{"compound": "Na5InS2", "space_group": "P4/nmm", "method": "r2SCAN+rVV10, from the optical spectrum", "intraband plasma energy ħω_p [eV]": 3.64}